Computed values

PBEsol (partly with r2SCAN force constants) + T-matrix and Boltzmann transport predicts that Pd on C's site in 4H-SiC in P63mc (4H polytype, hexagonal (h) C site, neutral, 1e20 defects/cm³) (remark: the same calculation in r2SCAN missed its lab check; from a small supercell, whose images affect the defect strongly) has an avg. phonon-defect scattering rate (ΔIFC only, f = 2 THz) of 0.53 ns⁻¹, an avg. phonon-defect scattering rate (ΔIFC only, f = 3 THz) of 3.4 ns⁻¹, an avg. phonon-defect scattering rate (ΔIFC only, f = 4 THz) of 17 ns⁻¹, an avg. phonon-defect scattering rate (ΔIFC only, f = 6 THz) of 180 ns⁻¹, an avg. phonon-defect scattering rate (ΔIFC only, f = 8 THz) of 150 ns⁻¹ and an avg. phonon-defect scattering rate (ΔIFC only, f = 12 THz) of 110 ns⁻¹. harmonic transition-state theory on RPBE//rev-vdW-DF2 gives the reaction SiH$_3$Cl* → SiH$_2$Cl* + H* on Si-terminated TaSi$_2$(10$\bar{1}$2) precovered with 7.9 CH$_3$ per nm² (A = 1.53 nm²) (remark: the surface itself rearranges; an adsorbed state may be short-lived; it may split as it lands; the layer has a lower arrangement that the search missed; the reactant is unbound in this method, so this means little) a log10 of the forward rate constant in s⁻¹ at 200 °C of 12.6, a log10 of the forward rate constant in s⁻¹ at 300 °C of 12.7 and a log10 of the forward rate constant in s⁻¹ at 400 °C of 12.8. r2SCAN on HSE06 geometries gives the tantalum–lanthanum complex (Ta$_\text{Hf}$–La$_\text{Hf}$) in HfO$_2$ (hafnium oxide) in Pca2$_1$ (charge -1, spin 1/2, about C1 symmetry, nucleus: Hf with 7 O at 2.03 to 2.27 Å, 3.43 Å from the atom with the most spin) (remark: the electron may be partly the host's own) a Voronoi spin population of the atom of 0.002 electrons. RPBE//rev-vdW-DF2 gives the reaction HCOOH* → HCOO* + H* on Ru(0001) precovered with 3.1 Me-amd per nm² (1.59 nm² cell, Me-amd: N,N'-dimethylacetamidinate) a reverse barrier height, E$_b$,rev, from products at infinite separation on the surface of 0.77 eV. DD-RSH-CAM predicts that Rh on Zr's site in HfZrO4 in P21 (an ordered alloy) has a photoluminescence linewidth at 300 K for recombination of a valence-band hole with the defect in charge state -2 of 0.78 eV. RPBE//rev-vdW-DF2 predicts that Al(Me-amd)(CH$_3$) adsorbed on Al/Ru-terminated RuAl(110) (Me-amd: N,N'-dimethylacetamidinate) (remark: the same calculation in rev-vdW-DF2 missed its lab check) has a formation energy ΔE$_f$ with respect to solid aluminum and gaseous CH$_4$, NH$_3$ and H$_2$ of 4.38 eV. r2SCAN+rVV10 predicts that an isolated Fe adatom on the bare MgO(100) surface (remark: this method missed its lab check on barriers) has a surface migration energy by the hopping mechanism, easiest direction of 0.838 eV. harmonic transition-state theory on RPBE//rev-vdW-DF2 gives the decomposition step of surface-bound cyclic CCH$_2$CH$_2$CHCHCH$_2$CHCH to cyclic CCH$_2$CH$_2$CHCCH$_2$CHCH plus adsorbed H on Rh(100) a log10 of the forward rate constant in s⁻¹ at 200 °C of 10.3, a log10 of the forward rate constant in s⁻¹ at 300 °C of 10.8, a log10 of the forward rate constant in s⁻¹ at 400 °C of 11.2 and a base-10 logarithm of the per-site reverse rate constant in s⁻¹ at 300 °C and unit coverages of 8.3. r2SCAN with a full core hole predicts that an O atom (neighbours Zn at 1.90 Å (which has 3 O), In at 2.11 Å (5 O), In at 2.14 Å (6 O), In at 2.46 Å (6 O); 2.28 Å from the defect) at an O vacancy (charge +2; the missing O was bonded to 2 In and 1 Zn; nearest metals In at 2.3 Å, Zn at 2.4 Å, In at 2.6 Å, Zn at 2.9 Å and In at 3.1 Å) in amorphous mixed oxide of indium, gallium and zinc in the atomic proportions 4:1:1 (remark: such values missed their lab check; a learned potential made the glass) has an E$_{onset}$(with defect) − E$_{onset}$(without defect) for the same atom's O K-edge absorption of 0.11 eV and an O K-edge absorption centroid shift relative to the same atom without the defect of -0.27 eV. rev-vdW-DF2 on r2SCAN+rVV10 geometries gives the reaction Si-O + CH3OH → Si-OCH3 + H-O of one molecule with one Si-O bond in organosilica glass (SiCOH) with equimolar CH3 and Si (model composition Si$_{22}$C$_{22}$O$_{33}$H$_{66}$) (for one representative 1.63 Å Si–O bond, attacked Si coordinated by 3 O and 1 C, leaving O by 2 Si, Si–O–Si angle 148°) (remark: the same calculation in r2SCAN+rVV10 missed its lab check on reaction energies; the glass is a bond-switching model) a ΔE$_{rxn}$ (vs. free molecule + empty glass, negative = favourable) of 0.19 eV. PBE0-D3(BJ)//ωB97X-D3(BJ) gives the protolytic elimination of HBr from TaBr$_4$F + HF to form TaBr$_3$F$_2$ in the gas phase (remark: the same calculation in ωB97M-V missed its lab check on activation energies) an enthalpy barrier at 298 K with respect to the free reactants on the singlet potential energy surface of -5.0 kJ mol⁻¹. RPBE ΔSCF on r2SCAN+rVV10 geometries gives a C atom (in C2H6Al; bonded to 3 H and Al, and to Mo of the surface) of the adsorbed product of the step AlHMe2 → AlMe2* + H* on adsorbate-free Mo (110) facet (adsorbed at a surface density of 0.89 × 10¹⁴ per cm²) (remark: not checked against measurements; the product may have lower forms) a core-level C 1s binding-energy shift (relative to C bonded to 3 H and Al in gaseous AlHMe2, after adding the adsorbate-free surface's work function) of -1.77 eV. r2SCAN+rVV10 gives one Kr atom in amorphous-phase Y$_2$Si$_2$O$_7$ (most stable site in a single supercell, center 2.58 Å from the nearest unperturbed host atom, shortest guest–host distance d(Kr–O) = 2.79 Å, static) (remark: a learned potential made the glass) a harmonic vibrational frequency of the guest's highest mode with the glass atoms frozen of 140 1/cm, a 2nd highest harmonic frequency from the guest-only partial Hessian of 110 1/cm and a 3rd highest harmonic frequency from the guest-only partial Hessian of 70 1/cm. HSE06 on r2SCAN geometries gives an O atom (bonded to 3 Ga; to 3 Ga and 1 Zn without the defect; 3.48 Å from the defect) at interstitial H (charge -1; as a hydroxyl; nearest metals Zn at 2.2 Å, Ga at 2.6 Å, Ga at 2.7 Å, Ga at 2.8 Å and Ga at 2.9 Å) in a-GaZnO (Ga:Zn = 5:1) (remark: such values missed their lab check; a learned potential made the glass; metals trap two of the electrons; includes a lasting rearrangement of the glass) a ¹⁷O quadrupole coupling constant (C_Q) of 4.43 MHz. HSE06 gives C on O's site with added H near the interface of amorphous SiO2 on β-Ga2O3(-201) (3.2 Å into the β-Ga2O3 from interface 1) (remark: one site in one model; the passivant doesn't stay bonded at the defect; its depth differs with its charge) a total spin moment in charge state +5 of 0.00 Bohr magnetons. rev-vdW-DF2 with HSE06 band edges predicts that a barium atom occupying a zinc lattice site in ordered Mg$_{0.5}$Zn$_{0.5}$O in Pmc2$_1$ (ordered alloy, chemical potentials referenced to the elemental phases) (remark: not converged with the cell's size; not checked against measurements) has a formation energy (E$_F$ = E$_g$/2) of -0.49 eV and a stable charge state q at midgap E$_F$ of 0.00 e. HSE06 ΔSCF on r2SCAN geometries gives a Ga atom (with a share of the trapped electrons; neighbours O at 1.90, 1.93 and 2.04 Å; nearest metal Zn at 2.60 Å; 1.69 Å from the defect) at an O vacancy (charge 0; the missing O was bonded to 1 In, 1 Ga and 1 Zn; nearest metals Ga at 1.7 Å, Zn at 1.9 Å, In at 2.4 Å, Zn at 3.0 Å and Zn at 3.5 Å) in amorphous In-Ga-Zn oxide (In:Ga:Zn = 4:2:3) (remark: not checked against measurements; a learned potential made the glass) a Ga 2p chemical shift in binding energy, referenced to the average of all Ga sites in the defect-free film of -0.83 eV. HSE06 gives a tungsten atom occupying a gallium lattice site in β-gallium oxide in C2/m (charge 0, spin 3/2, on the Ga site with 6 O at a mean 2.00 Å, about Cs symmetry, nucleus: Ga with 6 O at 1.93 to 2.09 Å, 3.13 Å from the atom with the most spin, mean of 2 alike) (remark: the isotropic part lacks core polarization) a smallest-magnitude principal value of the ⁶⁹Ga hyperfine tensor of 52.6 MHz, an intermediate-magnitude principal value of the ⁶⁹Ga hyperfine tensor of 52.8 MHz and a ⁶⁹Ga A-tensor eigenvalue of largest magnitude of 55.1 MHz. RPBE gives Ga diffusion along the Σ5 (310)[001] symmetric tilt grain boundary in fcc Cu (remark: the same calculation in r2SCAN missed its lab check) a migration energy of the Ga–vacancy pair on Cu sites along [001] of 0.56 eV, a migration energy of the Ga–vacancy pair on Cu sites along [1$\bar{3}$0] of 0.68 eV, a barrier to gallium migration by an interstitial or interstitialcy mechanism along [001] of 0.40 eV and a barrier to gallium migration by an interstitial or interstitialcy mechanism along [1$\bar{3}$0] of 0.61 eV. binary-encounter-Bethe (BEB) theory on G0W0 levels//ωB97X-D3(BJ) gives gaseous cyclohexanone (remark: not checked against measurements) a total electron impact ionisation cross-section at 70 eV of 16.8 Å², a total electron impact ionisation cross-section at 100 eV of 16.5 Å², a total electron impact ionisation cross-section at 200 eV of 13.3 Å², a total electron impact ionisation cross-section at 500 eV of 7.88 Å² and a total electron impact ionisation cross-section at 1000 eV of 4.80 Å². harmonic transition-state theory on RPBE//rev-vdW-DF2 gives Al(iPr-amd)(CH$_3$)$_2$* → Al(CH$_3$)$_2$* + iPr-amd* on the Al-terminated NiAl(100) surface (iPr-amd: N,N'-diisopropylacetamidinate) a base-10 logarithm of the per-site reverse rate constant in s⁻¹ at 300 °C and unit coverages of -3.7 and a log10 γ at 300 °C, γ = reaction probability per gas-surface collision of -15.2. rev-vdW-DF2//r2SCAN+rVV10 gives the etch step (*Si)(*SiH)2Si• + ClF3(g) → (*Si)(*SiH)2SiF + ClF2(g) (the dangling bond taking F from ClF3) on Si(110) surface with each topmost Si atom bonded to one H atom (in-plane cell area of 1.25 nm²) (remark: r2SCAN+rVV10 missed its lab check on barriers; a structure isn't fully relaxed; no saddle was found; other bonds change too; semilocal DFT tends to lower or remove radicals' barriers) an overall activation barrier including desorption (largest uphill energy difference from any state to a later one) of 2.28 eV. HSE06 gives oxygen interstitial close to the amorphous Al$_2$O$_3$/amorphous InGaZn$_4$O$_7$ interface (0.7 Å into the amorphous Al2O3 from interface 1, bonded to 1 Al + 3 Zn at charge +1, bonded to 1 Al + 1 Ga + 1 Zn at charge -2, Fermi level at the VBM of amorphous InGaZn4O7, against O2 molecules) (remark: one site in one model; not converged with the cell's size; not checked against measurements) a formation energy, charge state -2 of 3.90 eV. r2SCAN gives an O atom (bonded to 3 Ga; 3.43 Å from the defect) at interstitial H (charge +1; as a hydroxyl; nearest metals Ga at 2.6 Å, Ga at 2.6 Å, Ga at 2.7 Å, Ga at 3.1 Å and In at 3.3 Å) in a-InGaO (In:Ga = 1:2) (remark: such values missed their lab check; a learned potential made the glass; includes a lasting rearrangement of the glass) a ¹⁷O quadrupole coupling constant (C_Q) of 5.98 MHz and an electric field gradient asymmetry parameter of 0.42.